Simulation summary

diffusion of the interstitial O along the coincidence interface of RhAl(110) with O-terminated α-quartz SiO2(0001), matched at 10:6 surface cells, rotated by 0°, SiO2 strained by 0.9% and -1.1%; PBEsol (remark: the same calculation in r2SCAN missed its lab check; an idealized interface; metastable, as the host can rebuild around the defect; some host atoms leave their sites in the lowest form); energy of the defect at the boundary minus that of the same defect in bulk RhAl: -2.58 eV
diffusion of the pair of substitutional Ru and a vacancy on Al sites along the Σ5 (310)[001] symmetric tilt grain boundary in CsCl-type RhAl; r²SCAN (remark: not checked against measurements; not relaxed in its magnetic state); energy of the defect at the boundary minus that of the same defect in bulk RhAl: -1.37 eV